2×1-reconstructed (100) face of silicon with one chlorine atom chemisorbed on every dimer atom, band of the Si-Cl stretch of Cl bonded to Si (mixed with the motion of the slab's own bonds; the higher in wavenumber of 2 such; one mode per cell), cell area 1.2 nm² by DFT-PBEsol (remark: not checked against measurements; rough, from few k-points) → infrared intensity (per cell, summed over both in-plane directions) 0.0 km/mol
α-quartz SiO2(0001) with 9.7 geminal silanols per nm², band of the O-H stretch of hydrogen-bonded OH bonded to Si (the lower in wavenumber of 2 such; 7 modes per cell), cell area 1.4 nm² by DFT-PBEsol (remark: not checked against measurements; rough, from few k-points) → infrared intensity (per cell, summed over both in-plane directions) 15000 km/mol